[optB86b-vdW] La4InI5 (space group C2/m), species: In, start: crystal: relative mass loss Δm/m0 for the first In removal step = 8.8 %